Calculated properties

[rev-vdW-DF2] Mo(CO)5 adsorbed on the Mo (111) facet (remark: some starts fell apart, so it may be short-lived): shortest bond from adsorbate Mo to surface Mo = 2.77 Å, shortest bond from adsorbate C to surface Mo = 2.01 Å, shortest bond from adsorbate O to surface Mo = 2.16 Å, longest Mo-C bond length within the adsorbate = 2.55 Å, longest C-O bond length within the adsorbate = 1.32 Å